crystal  space group  system  method  remark  formation enthalpy [eV]
W2Mo7Pt3 intermetallic  Pm  neutral platinum-on-molybdenum antisite (PtMo) (site 1 of 4), 24-atom cell, from the pure elements  HSE06  doubtful: it includes the strain energy of another functional's geometry  -1.0